Computed values

one Li atom on free-standing monolayer h-BN with a 21.8° tilt boundary of pentagons and heptagons, with B-B bonds was studied in RPBE on r2SCAN+rVV10 geometries (remark: the same calculation in r2SCAN+rVV10 missed its lab check), where its Eb at the lowest-energy site, relative to the free atom (positive = bound) equals 0.62 eV, its ETS − E_free atom for penetration through the sheet equals 2.02 eV, its ΔE at the most stable site, relative to an adatom on the defect-free sheet equals -0.68 eV and its ETS for penetration vs. adatom on the pristine sheet equals 1.96 eV.
interstitial H near the SiO2/Si0.5Ge0.5(001) interface, with the Si0.5Ge0.5 strained to Si (d = 5.6 Å from interface 1 into a-SiO2, bonding: 1 O (q = +1), 1 Si (q = -1)) was studied in HSE (remark: one site in one model; one charge is only metastable; its depth differs with its charge; this method missed its lab check; includes rebonding), where its total mass-weighted displacement, 0/-1 equals 7.1 amu^½ Å.
an O vacancy with added 2 F near the interface of Al2O3 on GaN(0001) (0.8 Å into the amorphous Al2O3 from interface 1, the Ga face, (0001), of GaN against Al2O3) was studied in HSE (remark: one site in one model; not checked against measurements), where its binding energy (positive if bound) relative to 2 separate atoms of interstitial F 5.2 Å into the amorphous Al2O3 (Fermi level at the CBM of GaN) equals -0.31 eV.
Within rev-vdW-DF2, Magnéli phase Ti7O13 (remark: not checked against measurements; has imaginary modes; open d shells are described poorly without a U) is found to have an enthalpy of formation at 298 K from solid Ti and O2 gas at 1 bar (harmonic approximation) of -3.176 eV/atom.